Calculated properties

At the WC level, benitoite-type BaSi4O9 (remark: doubtful: it includes the strain energy of another functional's geometry) shows a formation energy per atom of -2.9 eV per atom.
According to r2SCAN, rhombohedral SnY2CaO6 (space group R3) has a formation energy per atom of -3.1 eV per atom.
According to SevenNet-l3i5 (machine-learned potential), orthorhombic LiO8 (space group F222) has a formation energy per atom of -0.3 eV per atom.
According to MACE-MPA-0 (machine-learned potential), rhombohedral ordered AlAs0.5Sb0.5 (space group R3m) has a formation energy per atom of -0.3 eV per atom.
At the PBEsol level, orthorhombic Pt4Ti4Ge3Si (space group Pmm2) shows a formation energy per atom of -0.9 eV per atom.
According to HSE06, hexagonal Al6Zn2Cu (space group P-62m) has a formation energy per atom of 0.0 eV per atom.
At the SevenNet-0 (machine-learned potential) level, tetragonal PdNi3Nb4Hf4 (space group I4mm) shows a formation energy per atom of -0.3 eV per atom.
At the LDA level, monoclinic Pt2TaSe5Te (space group Cm) (remark: doubtful: it includes the strain energy of another functional's geometry) shows a formation energy per atom of -0.4 eV per atom.
At the AM05 level, tetragonal Al4InPtY (space group P4/mmm) (remark: doubtful: it includes the strain energy of another functional's geometry) shows a formation energy per atom of -0.6 eV per atom.
At the LAK level, Heusler GaFe2Mn (remark: not the ground state) shows a formation energy per atom of 0.1 eV per atom.
According to HSE06, tetragonal Zn2Ti3Si (space group P4/mmm) has a formation energy per atom of -0.3 eV per atom.
According to r2SCAN, tetragonal Si2C3 (space group I-4m2) has a formation energy per atom of 0.0 eV per atom.
According to PBEsol, cubic AlTiAu2 (space group Fm-3m) has a formation energy per atom of -0.5 eV per atom.
At the r2SCAN level, rhombohedral NbLi2AsO6 (space group R-3) shows a formation energy per atom of -2.2 eV per atom.
According to optB88-vdW, monoclinic GaInSb2Se2Te4 (space group Pm) (remark: doubtful: it includes the strain energy of another functional's geometry) has a formation energy per atom of -0.2 eV per atom.
At the AM05 level, cubic BaSiF6 (space group Fm-3m) shows a formation energy per atom of -3.5 eV per atom. As measured, BaSiF6 (R-3m) has a formation enthalpy of -2894 kJ/mol (298 K).